First-principles data

| formula | symmetry | system | theory | result | observed |
|---|---|---|---|---|---|
| CBrF3 | Cmc21 | - | DD-RSH-CAM with spin-orbit coupling | theoretical excess of the least direct gap over the band gap by DD-RSH-CAM 0.00 eV | - |
| beryllium chromite | No. 62 | - | HSE06 hybrid DFT | theoretical least direct gap 4.67 eV | - |
| AlSiTe3 | No. 162 | - | HSE06 hybrid DFT | theoretical band gap 1.69 eV | - |
| LaSbO4 | P21/c | - | r2SCAN+rVV10 | bulk modulus 91 GPa | - |
| GeSiO4 | P3121 | - | r2SCAN meta-GGA | volume 13.0 Å³/atom | - |
| Li2LaCu4 | No. 139 | - | r2SCAN meta-GGA | formation energy -0.07 eV/atom | - |
| zinc-blende CdSe | F-43m | no spin | r2SCAN meta-GGA | density 5.52 g/cm³; cohesive energy 2.57 eV/atom | CdSe (P63mc): cohesive energy 2.46 eV per atom (Born-Haber cycle); CdSe (zinc blende, F-43m): density 5.66 g/cm³ |
| Hg2MnBr6 | No. 162 | - | r2SCAN+rVV10 | volume 28.5 Å³/atom | - |